According to r2SCAN meta-GGA, an O₂Si-back-bonded Si dangling bond near the SiO2/Si(110) interface (1.4 Å into the amorphous SiO2 from interface 1, total charge 0, reaction: Si-H + HCl → Si-Cl + H2) (remark: one path at one site in one model; not checked against measurements) has a forward barrier of 1.27 eV.